Simulation summary

YScAu₂Ga₂ (P3̄m1)
functional: GGA-PBEsol
formation energy: -0.8 eV per atom